Simulation summary

LAK run on MgBaSiS4 (No. 11), Cs substitutional on Ba, 1 in 4 (remark: doubtful: it includes the strain energy of another functional's geometry) finished: substitution energy = 2.87 eV